First-principles data

compound  case  functional  remark  result
atomic F on the Mo/Si-terminated tetragonal MoSi2(110) surface  1.9 F/nm², most stable site  BEEF-vdW on rescaled rev-vdW-DF2 geometries  the same calculation in rev-vdW-DF2 missed its lab check on pure metals  adsorption energy of F referenced to gaseous HF minus ½ H$_2$, negative if exothermic -1.02 eV
Sb atom dissolved interstitially in amorphous AlN  charge state -1, ground-state site in each structural model, averaged over models  r²SCAN  a learned potential made the glass  net atomic charge of Sb from Bader analysis -0.91 e; total magnetization 0.0 μB